compound  space group  case  experimental value  method  result
SnO(SeO3)  Ima2  at 300 K  -  r²SCAN  lattice component of thermal conductivity (κl) 2.5 W m-1 K-1; isotope-pure lattice thermal conductivity (LTC) 2.5 W m-1 K-1; κL at 100 nm grain size 2.1 W m-1 K-1; lattice contribution to the thermal diffusivity 1.2 mm²/s; anharmonic phonon linewidth as a percentage of phonon frequency (weighted by heat capacity) 3.8
2-manganese tetraphosphide  -  based on the r2SCAN crystal structure  MnP4 (monoclinic 8-layer (8L), C2/c): band gap = 0.28 eV (single crystal, thermal gap, twice the resistivity activation energy, resistivity vs temperature)  G0W0@r2SCAN  calculated minimum direct energy gap 0.89 eV
La2Pt4AuGe3  P-4m2  197Au Mössbauer spectrum  -  r²SCAN  quadrupole splitting (QS) at the Au site 1.20 mm/s; principal EFG component Vzz at the Au site 11.3 ×10²¹ V/m²; Au quadrupolar asymmetry parameter ηQ 0.00
Zr4Au2In5  P2/m  -  -  r²SCAN  principal EFG component Vzz at the Au site 16.5 ×10²¹ V/m²; Au quadrupolar asymmetry parameter ηQ 0.65; absolute value of eQV_zz/h at the gold nucleus 219 MHz; highest pure quadrupole resonance frequency of gold 117 MHz